Calculated properties

## LuO2 (C2/m)
HSE06 results
calculated band-gap energy: 5.96 eV

## CuAl2 (Cmcm)
PBEsol results
calculated band-gap energy: 0.00 eV
experiment: CuAl2 (CuAl2 type, I4/mcm): band gap = 0 eV (a metal, no gap)

## Nb3Cu2 (I4/mmm)
HSE12s results
calculated band-gap energy: 0.00 eV

## Zr3TaN (Pm-3m), on the lattice of Ti3TaN
HSE06 results
calculated band-gap energy: 0.00 eV

## CaPb3Se4 (Cmmm)
r2SCAN results
calculated band-gap energy: 0.91 eV

## ScPd2CuGa2 (P-3m1)
HSE06 results
calculated band-gap energy: 0.00 eV

## Rb3AgI2 (Immm)
HSE03 results
calculated band-gap energy: 2.33 eV

## TaGeAs (P3212)
HSE12s results
calculated band-gap energy: 0.00 eV